Calculated properties

NH₂/NH₃-terminated AlN(0001) (3:1, one adsorbate on each top Al atom), Al atom (bonded to 3 Cl, and to 3 N of the surface) of intact adsorbed AlCl3, adsorption density 1.00 nm⁻² by r²SCAN ΔSCF on r²SCAN+rVV10 geometries (remark: its lab check passed, but had no case like this; the slab has an unscreened polarization field) => Al 2p3/2 XPS shift due to final-state effects, measured from the substrate's own peak 0.23 eV